Calculated properties

orthorhombic Sc2SSe2 [Immm, orthorhombic], at 2 GPa
functional: hybrid DFT (HSE06)
computed smallest direct gap: 1.829 eV

monoclinic LiCuIn2Te3Se [Cm, monoclinic]
functional: DFT (PBEsol)
remark: doubtful: the gap is so narrow that the bands may be inverted
mean electron effective mass: 0.06 electron masses

Cu2InAlTe2Se2 [P1]
functional: hybrid DFT (HSE06)
formation energy: -0.57 eV per atom

InGa4P2As3 [R3m]
functional: DFT (PBEsol)
lowest optical phonon at the zone centre (negative if imaginary): 40.99 cm⁻¹

cubic ScAlRh2 [Fm-3m, cubic]
functional: DFT (r2SCAN)
formation energy: -1.17 eV per atom

rhombohedral Al5As2P3 [R3m, rhombohedral], -0.75% equibiaxial strain in (0001)
functional: DFT (r2SCAN)
computed band gap: 1.57 eV

trigonal Na2SnSTe2 [P3m1, trigonal]
functional: hybrid DFT (HSE06)
lowest optical phonon at the zone centre (negative if imaginary): 37.49 cm⁻¹

rhombohedral Sn2HfSiO6 [R3, rhombohedral], -2% equibiaxial strain in (0001)
functional: G0W0+BSE
remark: doubtful: the k-points may have missed a band edge, or a crossing of bands
binding energy of the lowest direct exciton: 0.500 eV